{"formula": "orthorhombic cadmium sulfide", "sg": "Imm2", "case": "In_Cd defect, -1% (110) epitaxial strain, dopant fraction 1/16", "xc": "DFT-PBEsol", "lattice constant a [Å]": 4.083, "lattice constant b [Å]": 4.178, "lattice constant c [Å]": 5.775, "mean distance from the doped site to its 4 nearest neighbours [Å]": 2.509, "change in volume per atom [%]": 0.800}
{"formula": "monoclinic PdPtSe2S2", "sg": "Pc", "case": "atomically thin sheet, 1L", "xc": "rev-vdW-DF2", "remark": "doubtful", "ionization potential [eV]": 5.9}
{"formula": "InBP2", "sg": "R3m", "case": "(11-20) surface, 3.6 Å film", "xc": "DFT-PBE", "electron affinity [eV]": 4.1}
{"formula": "monoclinic GaAlSc4N6", "sg": "C2/m", "xc": "DFT-PBEsol", "density [g/cm³]": 4.770, "mean distance to the nearest neighbour [Å]": 2.135, "lattice constant a [Å]": 5.407, "lattice constant b [Å]": 9.172, "lattice constant c [Å]": 5.406, "β of the conventional cell [°]": 110.5}
{"formula": "triclinic ordered In0.5Ga0.25Al0.25Sb", "sg": "P1", "xc": "DFT (r2SCAN)", "lattice constant a [Å]": 4.486, "lattice constant b [Å]": 7.770, "lattice constant c [Å]": 7.790}
{"formula": "trigonal PbCa2F6", "sg": "P-3m1", "case": "(10-10) facet, 7.0 Å thick", "xc": "RPBE", "remark": "doubtful: it includes the strain energy of another functional's geometry", "surface energy [J/m²]": 0.6}
{"formula": "monoclinic InSc2N3", "sg": "C2/m", "case": "C_N defect (site 4 of 4), 16.7% C-doped", "xc": "DFT-PBE", "computed widest gap near the Fermi level [eV]": 0.252, "computed gap between filled and empty levels [eV]": 0.000}
{"formula": "cubic perovskite BaNbO3", "sg": "Pm-3m", "xc": "PW91", "density of states within about 0.4 eV of the Fermi level [states/eV per atom]": 0.259}
{"formula": "PtCoSi4", "sg": "R-3m", "case": "(11-20) surface, 5.8 Å film", "xc": "DFT-PBE", "remark": "doubtful: it includes the strain energy of another functional's geometry", "surface energy [J/m²]": 1.4}
{"formula": "orthorhombic Mn2ScS3", "sg": "Immm", "xc": "DFT (LDA)", "net magnetic moment [μB per atom]": 1.4}
{"formula": "cobalt monosilicide", "case": "(110) slab, about 10 Å thick, with palladium in place of the outermost cobalt", "xc": "DFT-PBE", "mean distance to the nearest neighbour [Å]": 2.410, "height between the outermost atoms [Å]": 8.865, "distance from a replaced site to the nearest atom of the rest of the film [Å]": 2.448}
{"formula": "delta1-molybdenum mononitride", "case": "(11-20) facet, 7.1 Å thick", "xc": "DFT (LDA)", "density of states within about 0.2 eV of the Fermi level [states/eV per atom]": 0.690}
{"formula": "rutile titanium dioxide", "sg": "P4_2/mnm", "case": "(110) facet, 13.1 Å thick", "measured": "TiO2 (rutile, P42/mnm): electron affinity 3.9 eV (approximate)", "xc": "DFT-PBE", "electron affinity [eV]": 5.3}
{"formula": "rhombohedral BiMnSbTe4", "sg": "R3m", "xc": "PBE+D3(BJ)", "largest spin moment on one atom [μB]": 4.143}
{"formula": "orthorhombic VTiSi4", "sg": "F222", "case": "(110) facet, 8.1 Å thick", "xc": "DFT-PBEsol", "work function [eV]": 4.2}
{"formula": "hexagonal sodium bismuthide", "sg": "P6_3/mmc", "case": "(0001) facet, 19.2 Å thick", "xc": "DFT (LDA)", "remark": "doubtful", "work function [eV]": 3.0}
{"formula": "orthorhombic ordered SnS1.5Te0.5", "sg": "Imm2", "case": "(110) facet, 5.4 Å thick", "xc": "PET-OMAD-S (machine-learned potential)", "surface energy [J/m²]": 0.3}
{"formula": "tetragonal strontium hafnate", "sg": "I4/mcm", "measured": "SrHfO3 (monoclinic): formation enthalpy -1783.6 kJ/mol (298 K)", "xc": "DFT (LDA)", "remark": "doubtful: it includes the strain energy of another functional's geometry", "formation energy [eV per atom]": -3.8}
{"formula": "tetragonal Ti2BaPbO6", "sg": "P4/mmm", "xc": "PBE+U", "computed band gap [eV]": 2.3}
{"formula": "orthorhombic zirconia", "sg": "Pnma", "case": "(010) facet, 4.0 Å thick", "xc": "hybrid DFT (HSE06)", "ionization potential [eV]": 8.4}
{"formula": "rhombohedral ordered KCl0.6Br0.4", "sg": "R-3m", "case": "(11-20) facet, 6.8 Å thick", "xc": "DFT-PBEsol", "surface energy [J/m²]": 0.3}
{"formula": "MgAgAs-type SnAuSc", "case": "Y_Sc defect, 25% Y-doped", "xc": "r2SCAN+rVV10", "computed widest gap near the Fermi level [eV]": 0.210, "computed gap between filled and empty levels [eV]": 0.210}
{"formula": "SnGeSb4Se4Te4", "sg": "Cm", "xc": "DFT (LDA)", "remark": "doubtful: the gap is so narrow that the bands may be crossed or inverted", "computed band gap [eV]": 0.0}
{"formula": "hexagonal-diamond Ge", "sg": "P63/mmc", "case": "(11-20) surface, 10.0 Å film, hydrogen-capped", "xc": "hybrid DFT (HSE06)", "computed band gap [eV]": 1.7}